DFT results

Q: What does HSE06 ΔSCF on r2SCAN+rVV10 geometries give for a C atom (in C2H6N; bonded to 3 H and N; C-N 1.44 Å) of reacted Zr(NMe2)4 (split into C6H18N3Zr (on O and Zr) and C2H6N (on Zr)) on clean m-ZrO₂(1̄11) (coverage 0.75 per nm²) (remark: not checked against measurements; other products may be lower)?
A: The core-level C 1s binding-energy shift (relative to C bonded to 3 H and N in gaseous Zr(NMe2)4, a mean over 8 such atoms) is -0.84 eV.